Computed values

ThSi2-type BaGe₂ | PBE0 | formation enthalpy: -0.51 eV per atom
Heusler Pd₂TiSn | vdW-DF2 | formation enthalpy: -0.41 eV per atom
alabandite (MnS) | B3LYP | formation enthalpy: -1.16 eV per atom [measured: formation enthalpy -1.063 eV/atom]
chalcopyrite CuGaTe₂ [I4̄2d] | vdW-DF-cx | formation enthalpy: -0.21 eV per atom [measured: formation enthalpy -168.2 kJ/mol]
double perovskite Ba₂YbTaO₆ | PBE+D3 | formation enthalpy: -3.11 eV per atom
MgIn2S4 [Imma] | DFT (PBE) | formation enthalpy: -0.83 eV per atom
TlTaS₃ [Pnma] | r²SCAN0 | formation enthalpy: -1.01 eV per atom
Na₂SrGeS₄ [R3c] | revTPSS | formation enthalpy: -1.27 eV per atom
zircon-type YAsO4 [I41/amd] | revTPSS | formation enthalpy: -2.43 eV per atom
ferruccite (NaBF₄) | r²SCAN0 | formation enthalpy: -3.27 eV per atom [measured: formation enthalpy -1774 kJ/mol, or -3.064 eV/atom (single crystal, 298 K)]
rhombohedral BiI3 [R-3] | revTPSS (remark: it relaxed far from the starting structure) | formation enthalpy: -0.49 eV per atom [measured: formation enthalpy -151 kJ/mol (298 K)]
alpha-LiZnPO₄ | revPBE+D3 | formation enthalpy: -2.06 eV per atom